[HSE06 + SOC] tetragonal TiPb9O11 (P4, no. 75), free carriers (electrons): Seebeck coefficient at 600 K and a carrier concentration of 1e+18 cm⁻³ = -528 μV K⁻¹, Seebeck coefficient at 600 K and a carrier concentration of 1e+19 cm⁻³ = -334 μV K⁻¹, Seebeck coefficient at 600 K and a carrier concentration of 1e+20 cm⁻³ = -162 μV K⁻¹, Seebeck coefficient at 600 K and a carrier concentration of 1e+21 cm⁻³ = -52 μV K⁻¹
[HSE06] orthorhombic N2H8VOF4 (Pna21, no. 33): high-frequency dielectric constant = 2.37, optical refractive index = 1.54, birefringence = 0.030, sub-bandgap reflectance = 0.045, α_e = 9.45 Å³ per formula unit
[r²SCAN] Sr2Zn2O2TeSe (P3m1): highest electromechanical coupling k² in the thickness-shear mode = 5.0 %, maximum e_31,f = 0.42 C m⁻², highest piezoelectric harvester figure of merit = 1.8 GPa
[r²SCAN] HfGe2O6 (C2/c): ω_LO,max = 996 cm⁻¹